DFT results

Formula & Case & Theory & Remark & Result \\
\hline
slab model of the tetragonal HfO$_2$ (101) surface (P42/nmc, free-standing, 6 cation layers) & Nb/N codoped, 1 Nb for Hf and 1 N for O per 45 Å² cell, first cation layer, clean, hkl relative to a 3.6 Å × 3.6 Å × 5.2 Å cell & r2SCAN+rVV10 & not checked against measurements; the doped film is only metastable & mean change on doping in the bond vectors of cation layer 1, counted from the face near the dopants 0.22 Å; mean change on doping in the bond vectors of cation layer 2, counted from the face near the dopants 0.14 Å; mean change on doping in the bond vectors of cation layer 3, counted from the face near the dopants 0.03 Å; mean change on doping in the bond vectors of cation layer 4, counted from the face near the dopants 0.01 Å; mean change on doping in the bond vectors of cation layer 5, counted from the face near the dopants 0.01 Å; mean change on doping in the bond vectors of cation layer 6, counted from the face near the dopants 0.00 Å \\
unsupported (010) nanosheet comprising 6 cationic layers of orthorhombic Pca21-Hf$_{0.5}$Zr$_{0.5}$O$_2$ & spontaneous polarization along c, alternate-plane Hf/Zr ordering, 2×1 surface cell, unterminated, 2 Y_Hf and 1 V_O in a 53 Å² cell, dopants in the central cation layers & r2SCAN+rVV10 & not checked against measurements & average bond-vector change from doping in the 1-from-surface cation layer, both-face mean 0.16 Å; average bond-vector change from doping in the 2-from-surface cation layer, both-face mean 0.41 Å; average bond-vector change from doping in the 3-from-surface cation layer, both-face mean 0.30 Å \\
a free-standing (-111) film of 6 cation layers cut from monoclinic (P21/c) ZrO2 & bare, doped with 1 La for Zr and 1 interstitial H per 44 Å² cell, dopants in the outermost cation layer & r2SCAN+rVV10 & not checked against measurements & mean change on doping in the bond vectors of cation layer 1, counted from the face near the dopants 0.29 Å; mean change on doping in the bond vectors of cation layer 2, counted from the face near the dopants 0.08 Å; mean change on doping in the bond vectors of cation layer 3, counted from the face near the dopants 0.02 Å; mean change on doping in the bond vectors of cation layer 4, counted from the face near the dopants 0.01 Å; mean change on doping in the bond vectors of cation layer 5, counted from the face near the dopants 0.00 Å; mean change on doping in the bond vectors of cation layer 6, counted from the face near the dopants 0.00 Å \\
free-standing ($\bar{1}$11) slab of monoclinic (P21/c) HfO$_2$ with 6 cation layers & bare, doped with 1 La for Hf and 1 interstitial H per 44 Å² cell, dopants in the middle layers & r2SCAN+rVV10 & not checked against measurements & average bond-vector change from doping in the 1-from-surface cation layer, both-face mean 0.02 Å; average bond-vector change from doping in the 2-from-surface cation layer, both-face mean 0.04 Å; average bond-vector change from doping in the 3-from-surface cation layer, both-face mean 0.19 Å \\
unsupported (100) nanosheet comprising 6 cationic layers of orthorhombic Pca21-ZrO$_2$ & polarization along c, 1×2 supercell of 51 Å², unpassivated, 1 Al on Zr sites and 1 F on O sites, dopants in the first subsurface cation layer & r2SCAN+rVV10 & not checked against measurements & mean change on doping in the bond vectors of cation layer 1, counted from the face near the dopants 0.53 Å; mean change on doping in the bond vectors of cation layer 2, counted from the face near the dopants 0.38 Å; mean change on doping in the bond vectors of cation layer 3, counted from the face near the dopants 0.07 Å; mean change on doping in the bond vectors of cation layer 4, counted from the face near the dopants 0.02 Å; mean change on doping in the bond vectors of cation layer 5, counted from the face near the dopants 0.01 Å; mean change on doping in the bond vectors of cation layer 6, counted from the face near the dopants 0.01 Å \\